{"formula": "Ti6Al2P", "sg": "P-62m", "case": "neutral P-on-Al antisite, 54-atom cell", "xc": "DFT-LDA", "density of states within about 0.4 eV of the Fermi level [states/eV per atom]": 0.954}